First-principles data

| formula | symmetry | theory | atomic volume [A^3/atom] |
|---|---|---|---|
| Si2STeSe2 | Cm | vdW-DF2 | 33 |